DFT results

Formula	Space group	Case	Method	Remark	Result
zinc-blende gallium arsenide	-	substitutional Na on the Ga site (NaGa), spin state with total moment 0 μB for defect charge 0 and 1 μB for defect charge -1	DD-r2SCAN	the spin is unsure; may be a broken-symmetry spin state; such values missed their lab check	effective vibrational energy ħΩ of the charge 0 state along the 0/-1 configuration coordinate 8 meV; E$_{rel}$ (q = -1, from the q = 0 geometry) 0.17 eV; mean number of phonons emitted (Huang–Rhys factor) on relaxing in charge state -1 from the charge 0 geometry 16; effective vibrational energy ħΩ of the charge -1 state along the 0/-1 configuration coordinate 10 meV; emission FWHM at 0 K for electron capture in charge state 0 0.07 eV
aluminum nitride	F-43m, cubic	(111)[11-2] shear loading, all other σ$_{ij}$ = 0	r²SCAN	on a k-mesh that may miss the band edges	calculated band gap at 0% shear strain 3.93 eV; calculated band gap at 1.4% shear strain 3.86 eV; calculated band gap at 3.5% shear strain 3.75 eV; calculated band gap at 7% shear strain 3.59 eV; calculated band gap at 10.5% shear strain 3.47 eV; calculated band gap at 14% shear strain 3.37 eV
hydroxylated α-Al$_2$O$_3$(0001) (15.3 bridging OH/nm²)	-	loss peak (mostly the antisymmetric C-H stretch of CH3 bonded to Si) in the infrared difference spectrum (after less before, reacting groups only, field normal to the surface, 20 cm-1 line width) of the step O-SiMe3* + TiCl4 → O-TiCl3* + SiMe3Cl (earlier: SiMe3(NMe2) binds at O-H and loses NMe2 as HNMe2), computational cell 1.4 nm² in area	r2SCAN+rVV10	such values missed their lab check in r2SCAN+rVV10; the product may have lower forms	harmonic frequency 3081 cm^-1
copper	Fm-3m, cubic	cleavage fracture on a (100) plane decorated with Ti_Cu substitutional defects, Ti coverage 3.92 atoms nm⁻² or 1 per 4 primitive 1×1 cells, no net cell charge, cleavage through a 1.79 Å interlayer gap	PBEsol on rescaled r2SCAN geometries	not checked against measurements; may be of another magnetic state	relaxed work of separation W$_{sep}$ (both surfaces combined) 3.80 J m⁻²
reaction Al(CH3)3* → Al(CH3)2* + CH3* on Al-terminated θ-CuAl2(001) precovered with 3.8 (Cp) per nm²	-	slab area 1.83 × 10⁻¹⁴ cm² per cell	RPBE//rev-vdW-DF2	the surface itself rearranges; the barrier may be far too high, as the path may not begin at the reactant's lowest pose; the layer rearranges into a higher form than its reference, and a lower one may exist; the search may have missed a lower arrangement of the layer	energy barrier for the surface reaction from the adsorbed initial state 2.23 eV
an extra Ag atom in amorphous HfO2	-	Fermi level at mid-gap	r2SCAN+rVV10 on r2SCAN geometries	not checked against measurements; a learned potential made the glass	most stable charge state 1 e
F on S's site in free-standing monolayer SnS (puckered)	-	-	rev-vdW-DF2	a carrier spreads over the cell; its spin or shape changed in this method; a lower bound, as the guest's own compounds aren't counted; not checked against measurements	formation energy in charge state 0, Sn-rich conditions, with F in equilibrium with F$_2$ gas -2.31 eV; formation energy in charge state 0, S-rich conditions, with F in equilibrium with F$_2$ gas -1.48 eV
hydrolysis of the Si–O bond in the SiO$_2$ cluster model SiF$_3$-OSiH$_3$ by H2O in aqueous solution	-	associative route in pure H₂O, 4 explicit waters in addition to the reactants	r2SCAN-D4/SMD//B3LYP-D4	this method missed its lab check; in ωB97M-V/SMD it lies below a neighboring minimum, so is no barrier from that side	ΔG of TS2 vs. separated reactants (H transfer, 25 °C) -2.1 kJ mol⁻¹